Compound, Case, Functional, Remark, Shift of the vacuum level from the unmodified surface (against the potential deep in the slab) [eV]
"HCl-adsorbed β-Ga2O3(010) (rearranged, initially clean, 0.7 molecules/nm²)", surface unit cell of 1.37 nm², rev-vdW-DF2//r2SCAN+rVV10, "a rebuilt layer, which a real surface needn't reach", -0.20
"initially clean anatase TiO2(101) after substitution of 5.2 O atoms per nm², each by 2 F", surface unit cell of 1.16 nm², HSE06//r2SCAN+rVV10, -, 2.05